DFT results

| crystal | symmetry | case | method | remark | result |
|---|---|---|---|---|---|
| Cl<sub>6</sub>Re | R-3, rhombohedral | - | rev-vdW-DF2 | - | net magnetic moment 0.14 μB/atom |
| RuZr | Pm-3m, cubic | cell parameters taken from TiRu | DFT (PBEsol) | - | density of states within about 0.2 eV of the Fermi level 0.297 states/eV per atom; mean Fermi velocity 8.116 10⁵ m/s; Drude plasma energy (mean over directions) 6.572 eV; resistivity times mean free path, ρλ (mean over directions) 10.35 10⁻¹⁶ Ω m² |
| Ni2Al | P-3m1 | +3% uniaxial strain along [11-20] | DFT-LDA | - | calculated band gap 0.00 eV |
| Ge2Sb2SeTe4 | Cm | +1.6% biaxial strain in the (001) plane, other dimensions held | DFT (PBEsol) | - | mean distance to the nearest neighbour 2.794 Å; shortest distance from Sb to its first shell of neighbours 2.902 Å; longest distance from Sb to its first shell of neighbours 3.157 Å |
| Pt5SSe5Te4 | P3m1 | - | SevenNet-l3i5 (machine-learned potential) | doubtful: it includes the strain energy of another functional's geometry | formation energy -0.33 eV/atom |
| IrPtGeSi | Pm | +3% biaxial strain in the (001) plane | DFT-LDA | - | density of states within about 0.2 eV of the Fermi level 0.196 states/eV per atom |
| AsBiFe<sub>2</sub>O<sub>6</sub> | R3, rhombohedral | FM | DFT (PBEsol) | - | lattice constant a 5.406 Å; lattice constant c 13.87 Å; density 6.978 g/cm³; mean distance to the nearest neighbour 1.916 Å |
| Bi<sub>2</sub>O<sub>5</sub>Sr<sub>2</sub> | P2<sub>1</sub>/c, monoclinic | cell parameters taken from Ba<sub>2</sub>Bi<sub>2</sub>O<sub>5</sub> | DFT (PBE) | - | calculated band gap 2.23 eV |